Simulation summary

At the r2SCAN level, RbCsBr2 (#123) (remark: without LO-TO splitting) shows a highest-frequency Γ mode without LO–TO splitting of 96 1/cm.

According to PBEsol, Ga4Ti2Ca (#139) has a C44 of 62.11 GPa, a Poisson's ratio (Hill) of 0.248, a polycrystalline P-wave velocity of 5.330 km s⁻¹, a vt (polycrystal) of 3.084 km s⁻¹ and an elastic-constant Debye temperature TD of 394.2 K.

According to r2SCAN, CoCsS2 (#71) has a theoretical VBM–CBM gap of 0.00 eV.

According to PET-OMat-S (machine-learned potential), Sn2BaTe3 (#164) has a C44 of 31.98 GPa, a Poisson's ratio (Hill) of 0.262, a polycrystalline P-wave velocity of 3.265 km s⁻¹, a vt (polycrystal) of 1.853 km s⁻¹ and an elastic-constant Debye temperature TD of 184.4 K.

At the PBEsol level, Ti2WC3 (#38) shows an E_form of -0.16 eV atom⁻¹.

According to PET-OMAD-S (machine-learned potential), CuBaSi2 (#166) has an E_form of -0.32 eV atom⁻¹.

According to HSE06, InAgAuPd (#119) (ε_biax = -1.2% in the (100) plane) has an average volume per atom of 17.4 Å3/atom.

At the r2SCAN level, In6PSb5 (#21) (remark: doubtful: the gap is so narrow that the bands may be crossed or inverted) shows a theoretical VBM–CBM gap of 0.08 eV.

At the DD-r2SCANH+SOC level, CdS (P42/mnm) (-3.6% uniaxial strain along [110]) shows a theoretical smallest valence-to-conduction band gap at the same k-point of 2.760 eV. In the lab, unstrained CdS (P63mc) shows a band gap of 2.4 eV (295 K).

At the SevenNet-0 (machine-learned potential) level, RhIrBaO6 (#149) shows an incompressibility of 83 GPa.

At the PET-MAD-S 1.6 (machine-learned potential) level, Hf3ZnAl2 (P4/mmm) (remark: without LO-TO splitting) shows a highest-frequency Γ mode without LO–TO splitting of 304 1/cm.

At the B1WC level, SrSeO4 (I41/a) (-1.5% biaxial strain in the (001) plane) shows a theoretical VBM–CBM gap of 5.56 eV.